With r²SCAN, we obtain for Al replacing Sn (site 1 of 2) in Sn<sub>3</sub>InLa<sub>12</sub> (#123) (1/6 substitution) a lattice constant a of 5.048 Å, a lattice constant c of 20.18 Å, a mean distance from the doped site to its 12 nearest neighbours of 3.541 Å and a change in volume per atom of -0.363 %.